crystal, symmetry, case, method, VBM depth below vacuum [eV]
trigonal Cs3F2Cl, P-3m1, "(10-10) facet, thickness t = 11.4 Å", HISS, 6.95